{"formula": "ZrGeSi₂Te₆", "sg": "R3", "xc": "r2SCAN+D4", "density [g cm⁻³]": 5.23, "formation energy with respect to competing phases [meV/atom]": 18}
{"formula": "La₃Lu₃MoSb₂", "sg": "P6̄2m", "xc": "DFT (r2SCAN)", "remark": "the magnetic order is undecided", "maximum magnetic moment on an individual atom [Bohr magnetons]": 0.24, "net magnetization [T]": 0.00, "abs(P(EF)) [%]": 0.00, "E(lowest non-FM order) − E(FM) [meV per magnetic atom]": -2}
{"formula": "TaNbV₁₆N₁₈", "sg": "Amm2", "xc": "DFT (r2SCAN)", "mean atomic volume [Å3/atom]": 9}
{"formula": "Zr₅CTe₃", "sg": "C2/m", "xc": "DFT (r2SCAN)", "density [g cm⁻³]": 6.88, "formation energy with respect to competing phases [meV/atom]": 96, "cohesive energy (E_coh) [eV/atom]": 5.63, "electronic density of states at the Fermi level N(EF) [per eV per atom]": 0.65}